At the r2SCAN level, monoclinic Al1 Be1 Fe1 [C2] shows a density ρ of 4.56 g cm⁻³, a crystal binding energy relative to isolated atoms of 4.10 eV per atom and a DOS at EF of 0.373 per eV per atom.
According to DD-r²SCANH with spin-orbit coupling, monoclinic Ca2 Mg1 Mo1 O6 [P21/c] has an energy by which the lowest direct gap exceeds the band gap with the DD-r2SCANH functional of 0.06 eV.
At the the study of adsorption in BEEF-vdW (on RPBE's structures) level, the (100) monoclinic Cr8 Se13 surface [C2/m] (slab: large) shows a Bayesian error estimate σ for the adsorption energy of hydrogen (BEEF-vdW) of 0.10 eV, a BEEF-vdW ensemble standard deviation of the OH adsorption energy of 0.12 eV and a BEEF-vdW ensemble uncertainty in the adsorption energy difference between H and OH of 0.10 eV.
According to r²SCAN+rVV10, the (010) surface of Lu2HfSnS6 [Pmc21] (another cut) has a specific surface energy of 0.24 J m⁻².